Computed values

Formula	Symmetry	Case	Method	Remark	Work function [eV]
TiTa(100) slab	P4/nmm, no. 129	slab thickness = 11.4 Å	DFT-PBEsol	-	3.7
Sr<sub>2</sub>P(001) slab	Fd-3m, no. 227	slab thickness = 9.3 Å	optB88-vdW	-	2.7
TiIrCoSi	F-43m	(110) surface, 8.3 Å film	DFT-PBEsol	not the ground state	4.5
TiCo<sub>2</sub>P<sub>2</sub>(11-20) slab	P-3m1, no. 164	slab thickness = 3.6 Å	DFT-PBEsol	-	4.7
TiTaAlN	P-6m2	(11-20) surface, 7.5 Å film	DFT-PBEsol	-	3.6
Hf3Ru2Ni	P4/mmm	(110) surface, 11.3 Å film	DFT-PBEsol	-	4.3
MoPt<sub>5</sub>Cu<sub>4</sub>(110) slab	P4/mmm, no. 123	slab thickness = 3.9 Å	vdW-DF-cx	-	5.3
ScRuNiSi<sub>2</sub>(100) slab	I-4m2, no. 119	slab thickness = 7.7 Å	optPBE-vdW	-	4.6
La3Rh2In3	C2/m	(010) surface, 4.8 Å film	DFT (r2SCAN)	-	3.1
BaMgGa<sub>3</sub>	-	(100)-oriented film, approx. thickness 14 Å, Al instead of the outermost Ga	hybrid DFT (HSE06)	-	3.5
ScRhPtIn(100) slab	I-4m2, no. 119	slab thickness = 8.5 Å	HSE12s	-	4.0
USi(010) slab	Pnma, no. 62	slab thickness = 7.0 Å	BEEF-vdW	doubtful	4.2
Ir8Pd	I4/mmm	(001) surface, 3.8 Å film	BEEF-vdW	-	5.8
BaLaPd<sub>2</sub>Sb<sub>2</sub>(11-20) slab	P-3m1, no. 164	slab thickness = 9.1 Å	DFT (r2SCAN)	-	3.5
Rh5Zn4Si	P4/mmm	(101) surface, 5.8 Å film	r²SCAN+D3(BJ)	-	4.3
TiNb2Ru6Al3	Immm	(001) surface, 12.9 Å film	hybrid DFT (HSE06)	-	4.5
La<sub>3</sub>NiSi<sub>3</sub>(010) slab	Imm2, no. 44	slab thickness = 8.7 Å	hybrid DFT (HSE06)	-	3.2
Co<sub>2</sub>PtNi<sub>2</sub>(10-11) slab	R-3m, no. 166	slab thickness = 6.7 Å	DFT-PBEsol	-	5.0
MgYTl	P-62m	(10-10) surface, 12.9 Å film	DFT (r2SCAN)	-	3.4
Ru<sub>3</sub>PtGeSi<sub>3</sub>(110) slab	P4mm, no. 99	slab thickness = 10.6 Å	DFT (r2SCAN)	-	4.9
VZnGa<sub>2</sub>	-	(100)-oriented film, approx. thickness 9 Å, Nb instead of the outermost V	vdW-DF-C09	-	4.2
La6Ag5Al	-	(010) film, about 8 Å thick ({110} on the underlying cubic axes)	HSE12s	-	3.0
FeCo<sub>3</sub>Pd<sub>3</sub>(100) slab	Imm2, no. 44	slab thickness = 5.3 Å	DFT (LDA)	-	4.5
HfTiSe<sub>2</sub>Te<sub>2</sub>	Cm, no. 8	nanosheet, number of layers: 2	r²SCAN+D3(BJ)	-	5.1